First-principles data

We ran HSE on an ultrathin sheet of TiHfSiGeTe8 (remark: doubtful) and found that its electron affinity is 3.92 eV.